[r²SCAN+rVV10] MFM capacitor at 0 V (ferroelectric: tetragonal P4mm KNbO3 (001), both electrodes: Pt (001)), 17 cation planes thick, ending in KO, fcc Pt strained to fit the film, abrupt single-domain model, at the interface that the polarization points away from (remark: not checked against measurements): area-normalised count of contacts from film oxygen to electrode platinum = 6.3 per nm², shortest O(film)–Pt(electrode) distance = 1.99 Å, average O–Pt contact length (O in the film, Pt in the electrode) = 1.99 Å, area-normalised count of contacts from film potassium to electrode platinum = 31.7 per nm², shortest K(film)–Pt(electrode) distance = 2.79 Å, average K–Pt contact length (K in the film, Pt in the electrode) = 3.48 Å
[LC-ωPBE-D3(BJ)/SMD//B3LYP-D4] the aqueous oxidation of the Si-Si bond of Si(OSiH3)2(SiH3)-SiH3 (a cluster model of silicon under its native oxide) by HO2⁻, 3 further explicit waters, etchant at 1 mol/L, multistep oxidation (remark: this method missed its lab check): free energy of the pre-reaction complex with respect to the isolated reactants at 25 °C = 23.3 kJ mol⁻¹, G(adduct intermediate) − G(separated reactants) at 25 °C = 0.4 kJ mol⁻¹, ΔG(TS2) vs. separated reactants (Si–O forming, Si–Si and O–O breaking, 25 °C) = 35.1 kJ mol⁻¹, Gibbs free energy of the product complex relative to the separated reactants at 25 °C = -546.0 kJ mol⁻¹
[HSE06 ΔSCF on r²SCAN+rVV10 geometries] amorphous SiO2 with 4.1 OH per nm², surface O atom (bonded to H and Si, and to Ti of the adsorbate; donating an H bond to O; 0.4 Å below the adsorbate-free surface's top heavy atom; one of 2 alike) beside intact adsorbed TiI4, coverage 0.69 per nm² (remark: its lab check passed, but had no case like this; one small patch, and a learned potential made the glass; the surface is metastable, as it has a lower form): O 1s core-level binding energy (CLBE, from the surface's pre-adsorption vacuum level, aligned to one measured peak) = 538.36 eV, O 1s binding energy shift relative to the substrate peak = 0.19 eV
[r2SCAN meta-GGA] m-HfO2, H-F pair (H_i–F_i), charge 0, atom: F with 3 Hf at 2.11 to 2.46 Å and 6 O at 2.24 to 2.57 Å, part of the defect: F Bader charge q (ground state) = -0.79 e
[r2SCAN meta-GGA] Sc-substituted polar orthorhombic Hf0.5Zr0.5O2 with Sc on 6.25% of cation sites and 1.56% of the O sites vacant to compensate it, biaxially strained (+3%) (111) film, single Hf15Zr15Sc2O63 SQS, coherent polarization reversal, O-crossing path through Pbcm (cation planes traversed) (remark: the same calculation in r2SCAN+rVV10 missed its lab check; real films switch at far lower fields): Ec (intrinsic, max. path slope, forward) = 17.7 MV/cm, ideal coercive field from the steepest point of the switching energy profile, backward = 18.0 MV/cm
[rev-vdW-DF2] adsorbate-free Cu(111) surface, ordered monolayer of the phosphonic acid C8H19O3P (R-PO(OH)2 → RPO3H* + ½ H2, R = octyl), molecular coverage 3.64 nm⁻², 1 per periodic cell: number of tail bonds in the gauche conformation = 0 per cell, mean molecule–substrate bond count = 3 per molecule, mean O_ads–Cu_surf bond length = 2.16 Å
[transition-state theory on r²SCAN+rVV10] hydroxylated anatase TiO2(001) surface with a terminal OH density of 4.7 nm⁻², reaction OH* + EtSH → SEt* + H2O (surface group's replacement), 1.28 nm² surface cell (remark: not checked against measurements; the barrier may be largely the molecule's release from another site; the products lie above the transition state): log k (base 10, s⁻¹) referenced to the adsorbed state, T = 300 °C = 6.7, log k (base 10, s⁻¹) referenced to the adsorbed state, T = 400 °C = 7.6
[PBEsol on HSE06 geometries] BN (F-43m), interstitial B, charge 0, spin 1/2, about C2v symmetry, nucleus: B with 4 N at 1.54 to 1.58 Å, 2.43 Å from the atom with the most spin, mean of 2 alike: ¹¹B Fermi contact term A_iso = 4.26 MHz, ¹¹B anisotropic hyperfine constant b (A∥ = a + 2b) = 1.00 MHz, ¹¹B quadrupolar coupling constant CQ = -0.24 MHz, integrated spin magnetization in the atom's Voronoi volume = 0.001 electrons
[rev-vdW-DF2] SiH2Cl2 adsorbed on Ni/Si-terminated NiSi(111) precovered with 0.6 iPr-dad per nm², 1.54 nm² cell, iPr-dad: 1,4-diisopropyl-1,4-diazabutadiene: Bader charge on the adsorbate (net) = -0.10 e, work function shift upon adsorption = 0.32 eV, highest harmonic vibrational frequency of the adsorbate = 2182 cm-1
[PBEsol on r²SCAN geometries] MgO (Fm-3m), recoiling O atom, bonded to 6 Mg, 184-atom cell at 0 K, kicked about 3° off [110], 44° from pointing at a bonded neighbour, on a line that passes 0.2 Å from the O atom 3.0 Å ahead, one trajectory after a recoil of 20.6 eV (remark: not checked against measurements): stored energy of the relaxed damage = 9.32 eV
[HSE06 on r²SCAN geometries] low-density a-InGaZnO4 model with ρ = 4.75 g·cm⁻³, O atom (bonded to 1 In and 2 Ga; 3.96 Å from the defect) at an O vacancy (charge +2; the missing O was bonded to 1 In, 1 Ga and 1 Zn; nearest metals Zn at 2.0 Å, In at 2.3 Å, Ga at 2.9 Å, Zn at 3.2 Å and Ga at 3.3 Å) (remark: such values missed their lab check; a learned potential made the glass): C_Q (e²qQ/h) of ¹⁷O = 3.87 MHz
[a collision-limit estimate on r²SCAN-D4//PBE0-D3(BJ)] gas-phase reaction SnMe3(NEtMe) → SnMe2(NEtMe) + Me (remark: not checked against measurements): log10 of an upper bound on the high-pressure rate constant in s⁻¹ at 200 °C = -8.2, log10 of an upper bound on the high-pressure rate constant in s⁻¹ at 300 °C = -3.6, log10 of an upper bound on the high-pressure rate constant in s⁻¹ at 400 °C = -0.3